DFT results

Task: estimate the rev-vdW-DF2 result for N(CH$_{3}$)$_{2}$-covered Al-terminated NiAl(100) (A = 1.0 nm²).
Answer: work function (1.0 per nm²) 3.61 eV, mean Bader charge per adsorbate (1.0 per nm²) -0.93 e, work function (2.0 per nm²) 3.16 eV, mean Bader charge per adsorbate (2.0 per nm²) -0.95 e, work function (3.0 per nm²) 2.83 eV and mean Bader charge per adsorbate (3.0 per nm²) -0.94 e

Q: What does rev-vdW-DF2 give for adsorbed CH$_{3}$CH(CH$_{3}$)OH on Me-amd-precovered (2.5 nm⁻²) Rh(111) (1.57 nm² cell, Me-amd: N,N'-dimethylacetamidinate) (remark: this method missed its lab check on clean surfaces)?
A: The adsorption energy (negative if bound) is -0.83 eV.

Q: What does PBEsol give for the band of the Si-O stretch of OH bonded to Si (mixed with the motion of the slab's own bonds; bend of OH bonded to Si; 7 modes per cell) at the reacting site before the step Hf-O-H* + HfCl4 → Hf-O-HfCl3* + HCl (earlier: HfCl4 binds at O-H and loses Cl as HCl, then H2O replaces the grafted group's Cl with OH, releasing HCl (three times)) on α-cristobalite SiO2(101) with 4.9 single silanols per nm² (1.6 nm² cell) (remark: not checked against measurements; rough, from few k-points)?
A: The infrared intensity (per cell, summed over both in-plane directions) is 670 km/mol.

Q: What does rev-vdW-DF2 give for an ordered monolayer of the phosphonic acid C6H7O3P (R-PO(OH)2 → RPO3H* + ½ H2, R = phenyl) on bare ZrN(100) (4.77 molecules per nm², 2 per cell)?
A: The mean number of bonds to the surface is 2 per molecule and the mean bond length from the molecule's O to the surface's Zr is 2.19 Å.

Q: What does HSE06 at r²SCAN's lattice give for the W$_\text{Hf}$–Si$_\text{Hf}$ complex in hafnium zirconate (HfZrO$_{4}$) [Pc, no. 7] (polar orthorhombic phase, Hf and Zr in alternate (001) planes, charge +2, C1 symmetry, local vibrational mode: the 3rd highest of 3 found about its light atoms) (remark: its lab check passed, but had no case like this; may lie within the host's longitudinal optical band)?
A: The harmonic wavenumber (96-site cell, one k-point) is 861 cm-1.

Q: What does LC-ωPBE-D3(BJ)/SMD//B3LYP-D4 give for the aqueous oxidation of the Ge-Ge bond of GeH2-Ge on an edge of a ten-atom cage cut from germanium and capped with H, as on a (100) face (a cluster model of germanium) by H2O2 (3 further explicit waters, etchant at 1 mol/L, one-step oxidation) (remark: this method missed its lab check; B3LYP-D4 and ωB97M-V disagree, so the saddle may be misplaced; ωB97M-V's barriers for Ge and SiGe are far above those from measured etch rates)?
A: The Gibbs energy barrier at 25 °C (largest rise from the reactants or any minimum reached first) is 203.7 kJ/mol and the log10 of the Eyring rate per bond in s⁻¹ (25 °C, 1 mol/L of etchant) is -22.9.

Q: What does r2SCAN give for Mn at the Σ3(110) twist GB in bcc Mo (substitutional solute on the Mo site, 1.19 atoms nm⁻²) (remark: the functionals differ on the solute's moment)?
A: The magnetic moment of the Mn solute is 3.31 μB.

Q: What does r2SCAN give for a Ga atom (bonded to 5 O; to 4 O without the defect; 2.48 Å from the defect) at interstitial H (charge -1; as a hydroxyl; nearest metals Ga at 2.4 Å, Ga at 2.5 Å, In at 2.6 Å, Ga at 3.0 Å and Ga at 3.1 Å) in amorphous indium-gallium oxide (1:5 In:Ga) (remark: not checked against measurements; a learned potential made the glass; metals trap two of the electrons, and in HSE06 such forms are almost never as stable as charge +1; without the cell's charged background, about 0.2 eV higher per unit of positive charge; with the core hole its sign may differ)?
A: The initial-state Ga 1s binding-energy shift (relative to its element's mean in the defect-free film) is 0.17 eV and the initial-state Ga 1s binding-energy shift (relative to the same atom without the defect) is -0.39 eV.

Task: estimate the r²SCAN+rVV10 result for zinc blende AlN with Mg on 18.8% of the cation sites and compensating vacancies on 6.25% of the N sites (stress-free, one quasi-random Al39Mg9N45 cell).
Answer: effective coordination number of Al 3.8, mean bond length of Al 1.885 Å, effective coordination number of Mg 3.3, mean bond length of Mg 2.006 Å, effective coordination number of N 3.9 and mean bond length of N 1.899 Å

Q: What does PBEsol give for the band of the bend of OH bonded to two Hf (the higher in wavenumber of 2 such; one mode per cell) at the reacting site before the step O-H* + Ru(EtCp)(dmpd) → O-Ru(EtCp)* + Hdmpd (dmpd = 2,4-dimethylpentadienyl) on HfO$_{2}$($\bar{1}$11) (monoclinic, hydroxylated, terminal OH 2.3/nm², bridging OH 2.3/nm²) (simulation cell of 1.3 nm²) (remark: not checked against measurements)?
A: The infrared intensity (per cell, field normal to the surface) is 0.0 km/mol.

Task: estimate the RPBE result for Zr impurity at the Sigma 11 (332) symmetric tilt boundary about [1$\bar{1}$0] in fcc Cu (Γ = 1/1.20 atoms/nm²) (remark: only its sign in r2SCAN was checked against measurements).
Answer: Rice-Wang change in the work of separation per solute atom (negative if embrittling) (solute at its most stable site on either fracture surface) 0.54 eV

Task: estimate the r2SCAN result for Tl interstitial in a-Al$_{2}$O$_{3}$ (q = +2, average of the lowest-energy sites of the cells) (remark: this method missed its lab check; a learned potential made the glass; charge or spin leaves the guest in some cells).
Answer: distance from Tl to its nearest atom 2.42 Å

Q: What does rev-vdW-DF2 give for NbF$_{5}$ on NbSi$_{2}$(10$\bar{1}$2) with Si termination and an I precoverage of 5.2 per nm² (A = 1.53 nm²) (remark: this method missed its lab check on clean surfaces)?
A: The adsorption energy (negative if bound) is -0.58 eV.

Task: estimate the PBEsol ΔSCF on r²SCAN+rVV10 geometries result for a C atom (bonded to H, 2 C and Zr, and to W of the surface; one of 2 alike) of intact adsorbed ZrCp(NMe2)3 on bare W(110) (coverage 0.88 per nm²) (remark: not checked against measurements; partly dissociated, with a bond stretched by over 18%).
Answer: core-level C 1s binding-energy shift (relative to C bonded to H, 2 C and Zr in gaseous ZrCp(NMe2)3, after adding the adsorbate-free surface's work function) -0.62 eV

Task: estimate the LDA result for an anatase-type TiO$_{2}$–SnO$_{2}$ superlattice with (001) stacking (alternating layers 2 and 1 cation planes thick, mechanically free) (remark: not checked against measurements).
Answer: energy relative to 0.667 anatase TiO2 + 0.333 rutile SnO2 173.6 meV per formula unit

Q: What does r²SCAN+rVV10 give for an O dangling bond on a single Al with the O exchanged for Cl, near the interface of amorphous Al$_{2}$O$_{3}$ deposited on monolayer MoS$_{2}$ (depth in a-Al$_{2}$O$_{3}$ = 0.3 Å, relative to interface 2) (remark: one site in one model; shallow levels aren't counted; includes a wider rearrangement of the stack)?
A: The stable charge across the gap of monolayer MoS2 is 0.00 e.